Relaxed structures from a DFT study of a free-standing (100) film of 8 cation layers cut from tetragonal (P42/nmc) HfO2; indexed on a 3.6 × 3.6 × 5.2 Å cell, with 3 H2O taken up on each face per 37 Å² cell

They can include metastable forms, forms that only their symmetry keeps from distorting, and reference structures, such as a clean host or a free molecule. Many lattices were held, and may come from another functional. Learned potentials proposed many of the starting structures, and made any amorphous part.

A film (12 H, 16 Hf and 38 O atoms), relaxed in r2SCAN+rVV10:
66
Lattice="5.1571 0 0 0 7.1306 0 0 0 31.7" pbc="T T F"
H 0.24 0.474 7.017
O 4.516 0.858 7.119
H 2.896 3.436 7.124
H 3.071 7.098 7.263
H 2.325 5.707 7.57
O 2.236 6.704 7.641
O 2.574 4.021 7.815
H 4.539 1.28 8.001
H 4.399 5.533 8.727
O 1.035 1.708 9.501
O 3.538 1.72 9.577
O 4.057 5.861 9.562
Hf 2.203 3.366 9.722
Hf 2.258 0.007 9.848
O 1.4 5.272 9.873
Hf 4.814 1.751 11.166
O 3.522 3.689 11.269
Hf 5.073 5.315 11.407
O 0.876 0.091 11.463
O 0.908 3.394 11.479
O 3.47 7.11 11.501
O 4.122 1.905 13.121
O 1.439 5.338 13.078
Hf 2.536 3.543 13.232
O 4.023 5.282 13.236
Hf 2.49 7.093 13.308
O 1.59 1.75 13.438
Hf 5.153 1.783 14.918
O 1.036 3.617 14.932
O 3.618 0.043 14.976
O 3.621 3.517 15.017
Hf 5.105 5.333 14.977
O 1.028 7.059 15.042
O 1.536 1.836 16.73
O 4.103 1.72 16.789
Hf 2.614 3.561 16.789
O 1.527 5.275 16.838
O 4.102 5.391 16.753
Hf 2.569 7.11 16.85
O 0.973 0.012 18.323
Hf 0.07 1.797 18.463
O 3.699 3.618 18.521
Hf 0.03 5.347 18.538
O 1.128 3.552 18.7
O 3.606 7.004 18.653
O 1.667 1.652 20.309
O 4.226 1.821 20.269
O 1.647 5.511 20.29
Hf 2.654 3.564 20.361
O 4.19 5.188 20.496
Hf 2.902 0.008 20.598
Hf 0.29 1.752 21.923
O 1.162 3.618 21.859
Hf 0.363 5.522 22.04
O 4.192 0.037 22.164
O 3.674 3.05 22.24
O 1.534 0.055 22.293
H 3.278 3.315 23.074
H 2.681 0.558 23.797
O 0.092 4.859 23.963
O 0.367 2.205 24.119
H 0.316 3.211 24.191
H 1.243 1.901 24.484
O 2.72 1.065 24.631
H 3.618 1.424 24.662
H 4.984 5.437 24.683

A film (12 H, 16 Hf and 38 O atoms), relaxed in r2SCAN+rVV10:
66
Lattice="5.1571 0 0 0 7.1306 0 0 0 31.8" pbc="T T F"
H 0.27 0.451 7.02
O 4.548 0.838 7.129
H 2.894 3.435 7.135
H 3.093 7.094 7.277
H 2.338 5.707 7.582
O 2.253 6.706 7.65
O 2.573 4.02 7.826
H 4.584 1.269 8.006
H 4.419 5.541 8.743
O 1.043 1.709 9.514
O 3.546 1.722 9.592
O 4.063 5.856 9.578
Hf 2.211 3.368 9.736
Hf 2.267 0.009 9.862
O 1.408 5.275 9.886
Hf 4.821 1.752 11.181
O 3.527 3.69 11.287
Hf 5.08 5.317 11.422
O 0.882 0.093 11.477
O 0.913 3.397 11.49
O 3.475 7.111 11.516
O 4.13 1.901 13.138
O 1.449 5.339 13.096
Hf 2.544 3.546 13.248
O 4.033 5.287 13.251
Hf 2.498 7.097 13.326
O 1.598 1.755 13.45
Hf 0.004 1.787 14.932
O 3.624 0.041 14.998
O 3.625 3.521 15.03
O 1.042 3.617 14.953
Hf 5.114 5.335 14.992
O 1.031 7.065 15.052
O 1.551 1.837 16.749
O 4.116 1.73 16.804
Hf 2.625 3.566 16.809
O 1.539 5.284 16.848
O 4.114 5.379 16.771
Hf 2.578 7.114 16.868
O 0.983 0.016 18.35
Hf 0.084 1.806 18.475
O 3.706 3.614 18.551
Hf 0.038 5.356 18.554
O 1.134 3.563 18.705
O 3.608 6.998 18.663
O 1.699 1.679 20.323
O 4.263 1.788 20.285
O 1.668 5.504 20.31
Hf 2.658 3.584 20.379
O 4.21 5.212 20.515
Hf 2.917 0.019 20.62
Hf 0.315 1.762 21.938
O 1.173 3.627 21.916
Hf 0.37 5.533 22.065
O 4.192 0.048 22.21
O 3.674 3.04 22.223
O 1.539 0.061 22.286
H 3.333 3.37 23.058
H 3.177 0.49 23.792
O 5.152 4.88 23.972
O 0.331 2.191 24.15
H 0.242 3.188 24.221
H 4.651 1.798 24.525
O 3.206 0.912 24.674
H 4.827 5.466 24.661
H 2.326 1.299 24.78
